Simulation summary

According to optPBE-vdW, Zr3TaSi4C8 (P1) (remark: doubtful: it includes the strain energy of another functional's geometry) has a formation energy of -0.11 eV/atom.
At the AM05 level, Ti2Ge (I4/mcm) (remark: doubtful: it includes the strain energy of another functional's geometry) shows a formation energy of -0.63 eV/atom.
At the DFT (r2SCAN) level, rhombohedral Ag1 F6 Rb2 Sc1 (R-3) shows a formation energy of -3.20 eV/atom.
At the SevenNet-l3i5 (machine-learned potential) level, cubic Co4 Ge3 Si1 V4 (P-43m) shows a formation energy of -0.32 eV/atom.